Calculations on the (10-10) surface of Mg6PtGa2 [P-62m] (6.7 Å film) with DFT (r2SCAN) yield a surface energy per unit area of 0.90 J m-2.